| Formula | Case | Functional | Remark | Result |
|---|---|---|---|---|
| the transition state of the gas-phase ligand exchange TiF4 + BCl3 → TiClF3 + BCl2F | singlet path | ωB97X-D3(BJ) | - | imaginary frequency magnitude 196 1/cm; overall charge on the first reactant's atoms by Hirshfeld (stockholder) partitioning -0.01 e |
| SiH2Cl2 + Zn(C2H5)2 → SiHCl2CH2CH3 + ZnH(C2H5) ligand-exchange transition state in the gas phase | on the singlet surface | ωB97X-D3(BJ) | - | imaginary frequency magnitude 96 1/cm; Si–Zn bond length (additional bond between the reactants) 2.53 angstrom; MBO of the extra Si–Zn bond between the two reactants 0.33; overall charge on the first reactant's atoms by Hirshfeld (stockholder) partitioning -0.24 e |
| transition state of the gas-phase abstraction Ru(cymene)(tmm) + OH → Ru(cyclo[C(C(CH3)2)CHCHC(CH3)CHCH])(tmm) + H2O | doublet path; cymene: p-cymene, tmm: trimethylenemethane | ωB97X-D3(BJ) | - | imaginary frequency magnitude 1594 1/cm; Ru–O bond length (additional bond between the reactants) 2.15 angstrom; MBO of the extra Ru–O bond between the two reactants 0.45; overall charge on the first reactant's atoms by Hirshfeld (stockholder) partitioning 0.17 e; net spin population (α − β) on the first reactant moiety 0.92 |
| TS of the protolysis MoOF4(g) + HCl(g) → MoOClF3(g) + HF(g) | on the singlet surface | ωB97X-D3(BJ) | - | imaginary frequency magnitude 445 1/cm; overall charge on the first reactant's atoms by Hirshfeld (stockholder) partitioning 0.07 e |
| the transition state of the gas-phase silylation Rh(acac)(cod) + Si2H6 → Rh(SiH3)(cod) + SiH3OC(CH3)(CHC(CH3)(O)) | singlet path, step 1 of 2; acac: acetylacetonate, cod: 1,5-cyclooctadiene | ωB97X-D3(BJ) | - | imaginary frequency magnitude 136 1/cm; Rh–Si bond length (additional bond between the reactants) 2.92 angstrom; MBO of the extra Rh–Si bond between the two reactants 0.18; overall charge on the first reactant's atoms by Hirshfeld (stockholder) partitioning 0.13 e |
| the transition state of the gas-phase ligand exchange Co(tmeda)Cl2 + Si2H6 → CoH(tmeda)Cl + SiH3SiH2Cl | quartet path; tmeda: tetramethylethylenediamine | ωB97X-D3(BJ) | - | imaginary frequency magnitude 143 1/cm; Co–Si bond length (additional bond between the reactants) 2.96 angstrom; MBO of the extra Co–Si bond between the two reactants 0.17; overall charge on the first reactant's atoms by Hirshfeld (stockholder) partitioning 0.19 e; net spin population (α − β) on the first reactant moiety 2.91 |
| TS(MoO2F2 + Si2H6 → MoO2(SiH3)F + SiH3F, gas-phase silylation) | on the singlet surface | ωB97X-D3(BJ) | - | imaginary frequency magnitude 183 1/cm; Mo–Si bond length (additional bond between the reactants) 2.73 angstrom; MBO of the extra Mo–Si bond between the two reactants 0.39; overall charge on the first reactant's atoms by Hirshfeld (stockholder) partitioning -0.12 e |
| transition state of the gas-phase oxygen transfer MoO2Cl2 + CO → MoOCl2 + CO2 | on the singlet surface | ωB97X-D3(BJ) | - | imaginary frequency magnitude 578 1/cm; Mo–C bond length (additional bond between the reactants) 2.07 angstrom; MBO of the extra Mo–C bond between the two reactants 0.67; overall charge on the first reactant's atoms by Hirshfeld (stockholder) partitioning -0.02 e |
| Rh(CH2CHCH2)(CO)2 + AlH3 → RhH(CO)2 + AlH2(CH2CHCH2) ligand-exchange transition state in the gas phase | step 1 of 2 on the singlet surface | ωB97X-D3(BJ) | - | imaginary frequency magnitude 104 1/cm; Rh–Al bond length (additional bond between the reactants) 2.46 angstrom; MBO of the extra Rh–Al bond between the two reactants 0.53; overall charge on the first reactant's atoms by Hirshfeld (stockholder) partitioning 0.14 e |
| SiH2Cl2 + Al(CH3)3 → SiHCl2CH3 + AlH(CH3)2 ligand-exchange transition state in the gas phase | on the singlet surface | ωB97X-D3(BJ) | - | imaginary frequency magnitude 144 1/cm; Si–Al bond length (additional bond between the reactants) 2.60 angstrom; MBO of the extra Si–Al bond between the two reactants 0.29; overall charge on the first reactant's atoms by Hirshfeld (stockholder) partitioning -0.11 e |
| TS for the gas-phase reaction of SiCl(CH3)3 with Si(NH2)3 to give Si(CH3)3 and SiCl(NH2)3 | doublet path; second reactant: a molecular model of a K centre, which is a threefold Si with an unpaired electron; surface modeled: silicon nitride | ωB97X-D3(BJ) | - | imaginary frequency magnitude 114 1/cm; d(Si–Si) of the additional bond between the reactants 2.56 angstrom; Si-Si Mayer index, additional bond between the reaction partners 0.55; overall charge on the first reactant's atoms by Hirshfeld (stockholder) partitioning -0.08 e; net spin population (α − β) on the first reactant moiety 0.62 |
| transition state for WCl5 + Si(NH2)4 → W(NHSi(NH2)3)Cl4 + HCl in the gas phase | doublet path, step 1 of 2; second reactant: a molecular model of an amino group; surface modeled: silicon nitride | ωB97X-V | another of the model's groups binds in the highest saddle, which may lie too low | imaginary frequency magnitude 54 1/cm; W–N bond length (additional bond between the reactants) 2.21 angstrom; MBO of the extra W–N bond between the two reactants 0.65; Cl–Si bond length (additional bond between the reactants) 3.24 angstrom; MBO of the extra Cl–Si bond between the two reactants 0.15; overall charge on the first reactant's atoms by Hirshfeld (stockholder) partitioning -0.39 e |
| the transition state of the gas-phase abstraction Ga(CH3)3 + Cl → Ga(CH2)(CH3)2 + HCl | doublet path | ωB97X-D3(BJ) | - | imaginary frequency magnitude 134 1/cm; Ga–Cl bond length (additional bond between the reactants) 2.76 angstrom; MBO of the extra Ga–Cl bond between the two reactants 0.27; overall charge on the first reactant's atoms by Hirshfeld (stockholder) partitioning 0.14 e; net spin population (α − β) on the first reactant moiety 0.79 |
| transition state of the gas-phase ligand exchange MoH2Cp2 + AlCl3 → MoHCp2Cl + AlHCl2 | on the singlet surface | ωB97X-D3(BJ) | - | imaginary frequency magnitude 346 1/cm; Mo–Al bond length (additional bond between the reactants) 3.48 angstrom; MBO of the extra Mo–Al bond between the two reactants 0.13; overall charge on the first reactant's atoms by Hirshfeld (stockholder) partitioning 0.46 e |
| the transition state of the gas-phase reaction HfCl4 + cyclo[OSiH2OSiH2] → Hf(OSiH2OSiH2Cl)Cl3 | singlet path; second reactant: a molecular model of a siloxane ring of two Si; surface modeled: silica | ωB97X-D3(BJ) | - | imaginary frequency magnitude 153 1/cm; overall charge on the first reactant's atoms by Hirshfeld (stockholder) partitioning 0.02 e |
| transition state of the gas-phase ligand exchange MoOCl4 + SiH3N(CH3)2 → MoO(N(CH3)2)Cl3 + SiH3Cl | on the singlet surface | ωB97X-D3(BJ) | - | imaginary frequency magnitude 212 1/cm; overall charge on the first reactant's atoms by Hirshfeld (stockholder) partitioning 0.02 e |